## SnCd4CsAs2 [P4/mmm]
r²SCAN results
formation energy: -0.3 eV per atom

## CaCdZnP2 [P21/m]
r²SCAN results
electron effective mass: 0.30 electron masses

## Ca2AsI [R-3m]
HSE06+D3 results
formation energy: -1.6 eV per atom

## Cu2ZrP2 [P-3m1]
r²SCAN results
formation energy: -0.8 eV per atom

## Li5Ni3N3 [P-62m]
r2SCAN+rVV10 results
formation energy: -0.4 eV per atom

## SnCdLi2Te4 [I-42m]
HSE06 results
volume: 33 Å³ per atom

## ZnH4C4O4 [C2]
r2SCAN, with a core hole results
mean C 1s binding energy with a core hole: 284.57 eV
range of the C 1s binding energies over the sites: 3.58 eV

## GaSn2TaO6 [R3]
HSE06 results
calculated least direct gap: 3.60 eV
calculated band gap with spin-orbit coupling: 3.39 eV
density: 5.45 g/cm³
energy above competing phases: 41 meV/atom

## NbPbNBr4 [C2]
r2SCAN+rVV10 results
density-of-states mass of the electrons: 3.46 mₑ
electron mass in the lightest direction: 0.36 mₑ
electrons' distance to the next band at their edge: 1.84 eV
density-of-states mass of the holes: 2.22 mₑ
hole mass in the lightest direction: 0.17 mₑ
hole mass in the heaviest direction: 36.63 mₑ

## K2Zn6O7 [C2/m]
r²SCAN results
density: 4.60 g/cm³
energy above competing phases: 67 meV/atom
cohesive energy: 3.57 eV/atom

## Nb2NClF6 [Pma2]
HSE06 results
calculated least direct gap: 2.66 eV

## Cr2ThB6 [Immm]
PBEsol, Reuss's bound at 300 K results
Reuss bulk modulus at 300 K by PBEsol: 248.6 GPa